Computed values

With r2SCAN, we obtain for CoLiSi2 (Fm-3m) a net spin moment of 0.00 μB per atom.
Calculations on Cl7Na5Tl2 (Cmmm) with r2SCAN+rVV10 yield a net spin moment of 0.00 μB per atom.
With r2SCAN, we obtain for I2Mg3S4Si (C2) a net spin moment of 0.00 μB per atom.
With PBEsol, we obtain for Ag2BiCs (I4_1/amd) a net spin moment of 0.00 μB per atom.
With r2SCAN, we obtain for Ta3Rh2IrSn3 (Imm2) a net spin moment of 0.00 μB per atom.
With r2SCAN+U, we obtain for KMnO2 (Pna2_1) a net spin moment of 0.00 μB per atom.
Calculations on BiGdO2Th (Cmce) with r2SCAN yield a net spin moment of 0.00 μB per atom.
Calculations on Sn3Ti2 (Cmce) with r2SCAN yield a net spin moment of 0.00 μB per atom.
With r2SCANh, we obtain for ordered Hf0.75Ti0.25O2 (Fmm2) a net spin moment of 0.00 μB per atom.
Calculations on Li2HgGeSe4 (Pmn21) with r2SCAN+rVV10 yield a net spin moment of 0.00 μB per atom.
Calculations on Bi2IO4Tl (P4/mmm) with optB86b-vdW yield a net spin moment of 0.00 μB per atom.
With PBEsol, we obtain for BC4CoN4 (C2/c) a net spin moment of 0.00 μB per atom.
With PBE0, we obtain for copper hydroxyfluoride (P2_1/c) a net spin moment of 0.25 μB per atom.
With HSE06, we obtain for AuF2Tl (I4/mcm) a net spin moment of 0.00 μB per atom.
Calculations on F4RbTl (P2_1/c) with r2SCAN yield a net spin moment of 0.00 μB per atom.
Calculations on NaGd3As2S2 (R-3m) with r2SCAN+rVV10 (remark: the magnetic order is undecided) yield a net spin moment of 0.88 μB per atom.
Calculations on silver copper sulfide (Pbcm) with r2SCANh yield a net spin moment of 0.00 μB per atom.
With r2SCAN+rVV10, we obtain for AgBa2Sb (Fm-3m) a net spin moment of 0.00 μB per atom.
With r2SCAN+D4, we obtain for silver iodide (P6_3/mmc) a net spin moment of 0.00 μB per atom.
Calculations on KPdS2 (C2/m) with r2SCAN yield a net spin moment of 0.00 μB per atom.
With r2SCAN, we obtain for AlBEuO4 (P-6) a net spin moment of 1.00 μB per atom.
Calculations on Cr2Mn3O12Si3 garnet with r2SCAN+U (remark: the magnetic order is undecided) yield a net spin moment of 1.05 μB per atom.
With r2SCAN+U+rVV10, we obtain for BrFeMoO4 (Cm) a net spin moment of 0.00 μB per atom.
Calculations on O5Sr4V (R-3m) with r2SCAN+U+rVV10 yield a net spin moment of 0.00 μB per atom.